CrHfP [#62], (210) face by r²SCAN → work function 4.06 eV
Fe$_{4}$ScSi$_{2}$ [#58], (130) face by r²SCAN → work function 4.32 eV
Zr3O [P6322], (11-22) surface by r²SCAN → work function 3.24 eV
Sn$_{3}$ZnSb$_{2}$ [#51], (001) face by r2SCAN+rVV10 → work function 4.70 eV
Sn$_{4}$In$_{2}$NiLu$_{2}$ [#65], (130) face, no spin by r²SCAN → work function 4.28 eV
Co2RuBe3 [C2/m], (100) surface by r²SCAN → work function 4.70 eV
V$_{2}$NbC$_{2}$ [#166], (0001) face by r²SCAN → work function 4.44 eV
B20 manganese silicide [#198], (210) face by GGA-PBEsol → work function 4.63 eV
RuOs2O6 [P42/mnm], (110) surface by r²SCAN → work function 5.37 eV
PdAg2S [Cmcm], (310) surface by r2SCAN+rVV10 → work function 4.53 eV
Zn$_{2}$PtSc [#225], (210) face by r²SCAN → work function 4.03 eV
CuRh$_{5}$Y$_{6}$ [#65], (132) face by r²SCAN → work function 3.44 eV
lacunar spinel V$_{4}$GaS$_{8}$ [#216], (210) face by GGA-PBEsol → work function 5.16 eV
ThMnCoSn2 [P4/nmm], (103) surface by r²SCAN → work function 4.07 eV
full-Heusler VCo$_{2}$Si, (111) face by r²SCAN → work function 4.84 eV
MnMo$_{3}$ [#123], (210) face by r²SCAN → work function 4.04 eV
Nb$_{4}$GaS$_{8}$ [#216], (100) face by r²SCAN → work function 5.01 eV
Al$_{2}$Mn [#71], (051) face by r²SCAN → work function 4.16 eV
Re$_{2}$WC$_{2}$ [#194], (20$\bar{2}$1) face by r²SCAN → work function 5.07 eV
AlFe$_{2}$B$_{2}$ [#65], (061) face by r²SCAN → work function 4.58 eV
Cu3Au-type Pt$_{3}$Hf, (211) face by r²SCAN → work function 4.81 eV
TlPd [#198], (100) face by r²SCAN → work function 4.04 eV
α-Bi$_{2}$Rh, (001) face by r2SCAN+rVV10 → work function 4.37 eV
tetragonal MnCuAs [P4/nmm], (110) surface by r²SCAN → work function 4.16 eV
Tc$_{3}$Re [#223], (111) face by GGA-PBEsol → work function 4.37 eV
FeNi2Pt2 [Cmmm], (110) surface by r²SCAN → work function 4.70 eV
GaSnSb [P63/mmc], (11-22) surface by r2SCAN+rVV10 → work function 4.62 eV
Mn2RhPt [Pmmm], (110) surface by r²SCAN → work function 4.71 eV
Al$_{3}$CoCr$_{4}$ [#123], (102) face by r²SCAN → work function 4.08 eV
Be$_{2}$CoSi [#225], (211) face, no spin by r²SCAN → work function 4.81 eV
Co$_{3}$CaO$_{6}$ [#63], (011) face by r²SCAN → work function 5.51 eV
Ga$_{2}$Mn$_{3}$Li$_{4}$Te$_{9}$ [#5], (001) face by r²SCAN → work function 4.89 eV